| crystal | space group | case | lab value | theory | remark | result |
|---|---|---|---|---|---|---|
| reaction AlH2(MeCp)* → AlH2* + (MeCp)* on Al-terminated D023-ZrAl3(110) | - | - | - | harmonic transition-state theory on rev-vdW-DF2 | this method missed its lab check on barriers | log10(kf/s⁻¹) at 200 °C 6.8; log10(kf/s⁻¹) at 300 °C 8.0; log10(kf/s⁻¹) at 400 °C 8.8; common logarithm of the rate constant of the back reaction in s⁻¹ per site, at 300 °C and unit coverages 10.6; log10 of the probability of reaction per surface impingement from the gas at 300 °C 0.0 |
| orthorhombic rhodium silicide (RhSi) | No. 62 | phosphorus interstitial migration, parallel to [010], the direction of highest diffusivity, in P2 gas at 1 bar, treated as a dilute solid solution with no compound phases, at equilibrium P replaces one Si and pushes it off its site | - | r²SCAN+rVV10 + harmonic transition-state theory on rescaled r²SCAN geometries and vibrations | not checked against measurements; the lowest interstitial has a host atom off its site, which may take a high barrier to reach; in the undisturbed crystal it would dissolve less, bind to vacancies more strongly and perhaps move faster; one saddle of the network is mostly a move of host atoms, with an assumed prefactor; one hop wasn't confirmed by a DFT saddle, so a barrier may be higher; reaching this path from the most stable site may cost more | log10 P (permeability in atoms/m/s, T = 100 °C) -16.3; log10 P (permeability in atoms/m/s, T = 400 °C) -1.6; log10 P (permeability in atoms/m/s, T = 800 °C) 5.4 |
| rutile TiO2 | - | cobalt replacing titanium, charge -2, spin 3/2, about D2h symmetry, nucleus: Co with 6 O at 2.05 to 2.08 Å, part of the defect and with the most spin | - | HSE | not checked against measurements | ⁵⁹Co nuclear quadrupole coupling constant -102 MHz; asymmetry of the EFG tensor 0.17 |
| (101) surface of α-cristobalite SiO2 with 4.9 Q³ silanols per nm² | - | reaction OH* + AcOH → OAc* + H2O (surface group's replacement), slab area 1.63 nm² per cell | - | RPBE//r²SCAN+rVV10 | not checked against measurements | transition-state energy above the adsorbed reactants 1.48 eV; E(TS) − E(separated reactants) 1.18 eV; reverse barrier height measured from the adsorbed product state 1.04 eV |
| Pt | Fm-3m | (354) surface, unreconstructed, vicinal to (111) | Pt (Fm-3m): mean surface energy = 2.28 J/m² (polycrystal) | LDA on rescaled PBEsol geometries | not checked against measurements | surface formation energy 2.18 J/m2 |
| Al(CH3)2Cl + NiCl2 → Al(CH3)2Cl2 + NiCl reaction with all species adsorbed on Al-terminated NiAl(100) | - | - | - | harmonic transition-state theory on optB88-vdW//rev-vdW-DF2 | the same calculation in rev-vdW-DF2 missed its lab check on barriers; only an estimate, as no saddle converged; further bonds break past the saddle | log10 of the site-normalized forward rate constant in s⁻¹ at unit coverages, 200 °C 9.7; log10 of the site-normalized forward rate constant in s⁻¹ at unit coverages, 300 °C 10.3; log10 of the site-normalized forward rate constant in s⁻¹ at unit coverages, 400 °C 10.7; common logarithm of the rate constant of the back reaction in s⁻¹ per site, at 300 °C and unit coverages 12.0 |
| SiO2 layer on the (110) surface of silicon | - | Si atom (bonded to 1 O at 1.61 Å and 3 Si at 2.33 Å; bonded to the added O; 6.4 Å into the Si from the interface) at interstitial O (charge 0; 7.9 Å into the Si from the interface) in a stack | - | PBEsol ΔSCF on HSE06 geometries | atoms' shifts narrowly missed their lab check; one small model of the interface; the frozen core made Si's shifts 12% too large in test molecules | Si 2p core-level binding-energy shift ΔEB from the average peak position inside the pristine silicon 0.53 eV; Si 2p binding energy shift due to initial-state effects, relative to the line averaged over the silicon interior before the defect is introduced 0.22 eV; final-state contribution to the Si 2p core-level shift relative to the mean line inside defect-free Si 0.31 eV |
| transition state of the gas-phase abstraction V(N(CH3)2)4 + CH3 → V(CH3NCH2)(N(CH3)2)3 + CH4 | - | along the triplet reaction path | - | ωB97X-D3(BJ) | - | imaginary frequency magnitude 1441 cm^-1; Hirshfeld charge of the first reactant fragment 0.05 e; net unpaired spin population on the atoms from the first reactant 1.44 |